First-principles data

Q: What does PBE+D3(BJ) give for ZnSiSb2 (R3m, No. 160)?
A: The E_f is 0.2 eV per atom.

Task: estimate the PBE result for WTiO4 (Cmmm, No. 65).
Answer: E_f -2.4 eV per atom

Task: estimate the r2SCAN+D3(BJ) result for ordered CsGeCl1.5Br1.5 (Cm, No. 8) (remark: doubtful: it includes the strain energy of another functional's geometry).
Answer: E_f -1.5 eV per atom

Task: estimate the MACE-MPA-0 (machine-learned potential) result for LaPb2TaO6 (C2/m, No. 12).
Answer: E_f -2.5 eV per atom

Q: What does PBE give for ordered GaP0.25As0.25Sb0.5 (Cm, No. 8) (remark: doubtful: it includes the strain energy of another functional's geometry)?
A: The E_f is -0.2 eV per atom.

Q: What does PBEsol give for ordered HgS0.6Se0.4 (R3m, No. 160)?
A: The E_f is -0.2 eV per atom.

Task: estimate the PW91 result for CsGaOS (Pmm2, No. 25) (remark: doubtful: it includes the strain energy of another functional's geometry).
Answer: E_f -1.2 eV per atom

Q: What does PBE give for La5Pb3 (P63/mcm, No. 193)?
A: The E_f is -0.6 eV per atom.
Experimentally, it has a formation enthalpy of -575.7 kJ/mol, or -0.7458 eV/atom (direct isoperibol calorimetry).

Task: estimate the LAK result for PtNi2 (I4/mmm, No. 139) (remark: doubtful: it includes the strain energy of another functional's geometry).
Answer: E_f -0.1 eV per atom

Task: estimate the PET-OMat-S (machine-learned potential) result for Na2BaNI (P4/mmm).
Answer: E_f -0.6 eV per atom

Task: estimate the PBEsol result for PbCd2Te3 (Imm2, No. 44).
Answer: E_f -0.3 eV per atom

Task: estimate the optB86b-vdW result for RuSi2 (I4/mmm, No. 139) (remark: doubtful: it includes the strain energy of another functional's geometry).
Answer: E_f -0.2 eV per atom
Experimentally, RuSi2 (phase not stated) has a formation enthalpy of -0.231 eV/atom (298 K).